{"compound": "rhombohedral KSrCl3", "space_group": "R-3, No. 148", "system": "(10-17) surface", "method": "r2SCAN+rVV10", "remark": "perhaps lowered by a distortion", "surface energy [J/m²]": 0.25}
{"compound": "orthorhombic La2GdO3", "space_group": "Immm, No. 71", "system": "(001) surface", "method": "r2SCAN", "surface energy [J/m²]": 0.80}
{"compound": "rhombohedral UMg3Ni8", "space_group": "R3m, No. 160", "system": "(10-11) surface", "method": "r2SCAN", "surface energy [J/m²]": 1.84}
{"compound": "rhombohedral Mg4Rh3Ag", "space_group": "R-3m, No. 166", "system": "(10-11) surface", "method": "r2SCAN", "surface energy [J/m²]": 1.66}
{"compound": "ZrFe5Si3", "space_group": "P4/mmm", "system": "(113) surface", "method": "r2SCAN", "surface energy [J/m²]": 2.04}
{"compound": "AgZn2AlTe4", "space_group": "I-42m", "system": "(110) surface", "method": "r2SCAN+rVV10", "surface energy [J/m²]": 0.44}
{"compound": "tetragonal LiSc4O5", "space_group": "I4/m, No. 87", "system": "(001) surface", "method": "r2SCAN", "surface energy [J/m²]": 1.18}
{"compound": "orthorhombic AgTe5", "space_group": "Cmcm, No. 63", "system": "(021) surface", "method": "r2SCAN", "surface energy [J/m²]": 0.21}
{"compound": "monoclinic BeAlH5", "space_group": "P2_1, No. 4", "system": "(101) surface", "method": "r2SCAN", "surface energy [J/m²]": 0.29}
{"compound": "orthorhombic HfNb2Mo", "space_group": "Immm, No. 71", "system": "(001) surface", "method": "r2SCAN", "surface energy [J/m²]": 2.37}
{"compound": "hexagonal CaNi3Zn2", "space_group": "P6/mmm, No. 191", "system": "(11-21) surface, NSP calculation", "method": "r2SCAN", "surface energy [J/m²]": 1.47}
{"compound": "tetragonal Au2RhIn", "space_group": "P4/mmm, No. 123", "system": "(111) surface", "method": "r2SCAN", "surface energy [J/m²]": 1.11}